crystal & system & method & remark & result \\
\hline
amorphous In-Zn oxide (In:Zn = 1:1) & O atom (of those within 4 Å) whose 1s level changes most at interstitial H (charge -1) & HSE06 ΔSCF on r2SCAN geometries & not checked against measurements; a learned potential made the glass; without the cell's charged background, about 0.2 eV higher per unit of positive charge; some sites may ionize in a larger cell; some sites include a lasting rearrangement of the glass; most sites probably have a lower form & average O 1s chemical shift from the mean oxygen binding energy in the defect-free film (16 sites) -0.42 eV; O 1s core-level shift (CLS) from the mean O 1s BE of the defect-free film, minimum across 16 sites -1.12 eV; O 1s core-level binding energy shift relative to the O average in the defect-free film (maximum over 16 sites) 0.13 eV; O 1s core-level binding energy shift relative to the O average in the defect-free film, averaged over the 3 sites bonded to 2 In and 1 Zn -0.39 eV; O 1s core-level binding energy shift relative to the O average in the defect-free film, averaged over the 4 sites bonded to 2 In and 2 Zn -0.39 eV; O 1s core-level binding energy shift relative to the O average in the defect-free film, averaged over the 3 sites bonded to 3 In and 1 Zn -0.53 eV \\
Al2O3 on In3GaZn2O8 (both amorphous) & O atom (bonded to 1 H at 0.97 Å, 1 Al at 1.96 Å and 2 In at 2.19 to 2.46 Å; bonded to the added H; 0.5 Å into the amorphous Al2O3 from the interface) at interstitial H (charge +1; 1.2 Å into the amorphous Al2O3 from the interface) in a stack & PBEsol ΔSCF on HSE06 geometries & atoms' shifts narrowly missed their lab check; one small model of the interface; includes a wider rearrangement of the stack; includes this model's interface dipole & O 1s BE shift (reference: mean peak position inside the amorphous In3GaZn2O8, defect absent) 1.90 eV; O 1s initial-state shift with respect to the average binding energy in the interior of the amorphous In3GaZn2O8 without the defect 0.83 eV; total minus initial-state O 1s BE shift, both measured from the mean line inside the amorphous In3GaZn2O8 with the defect absent 1.07 eV \\
Al0.25Ga0.75N capped with SiO2 on its polar surfaces & O atom (bonded to 2 Si at 1.62 to 1.63 Å with an angle of 127°; 6.1 Å into the amorphous SiO2 from the interface at the N face (000-1) of Al0.25Ga0.75N) in a stack & PBEsol ΔSCF on HSE06 geometries & atoms' shifts narrowly missed their lab check; one small model of the interface & core-level shift (CLS) of O 1s from its mean binding energy at interior sites of the amorphous SiO2 -0.10 eV; initial-state O 1s core-level shift with respect to the average line position inside the a-SiO2 -0.06 eV; total minus initial-state O 1s core-level shift (both relative to the mean line inside the amorphous SiO2) -0.04 eV \\
a-HfO2/1L-MoS2 heterostructure & O atom (bonded to 3 Hf at 1.96 to 2.19 Å; 2.3 Å from the defect's centre; 1.7 Å into the amorphous HfO2 from the interface) at an O vacancy (charge +2; 2.1 Å into the amorphous HfO2 from the interface) in a stack & HSE06 ΔSCF on HSE06+D3(BJ) geometries & atoms' shifts narrowly missed their lab check; one small model of the interface & O 1s BE shift (reference: mean peak position inside the amorphous HfO2, defect absent) 1.03 eV \\